First-principles data

At the DFT-PBEsol level, a neutral Fe-on-Pt antisite defect (Fe<sub>Pt</sub>) (next to 2 Fe, 7 Pd and 3 Pt) in Fe<sub>2</sub>Pt<sub>5</sub>Pd<sub>5</sub> [C2/m] (36-atom host supercell, chemical potentials taken from the elemental phases) shows a formation energy of 0.06 eV.
At the DFT-PBEsol level, a neutral Ca vacancy in CaMgIn [Pnma] (24-atom cell, from the pure elements) shows a formation energy of 2.32 eV.
At the WC level, a neutral P-on-S antisite in NaPdPS4 [Fmmm] (28-atom cell, from the pure elements) (remark: doubtful: it includes the strain energy of another functional's geometry) shows a formation energy of 1.68 eV.
According to HSE06+D3(BJ), a neutral vacancy on the O sublattice (V<sub>O</sub>) (site 2 of 2) in CuP<sub>2</sub>O<sub>4</sub>H<sub>4</sub> [P2<sub>1</sub>/c] (44-atom host supercell, chemical potentials taken from the elemental phases) (remark: doubtful: it includes the strain energy of another functional's geometry) has a formation energy of 3.85 eV.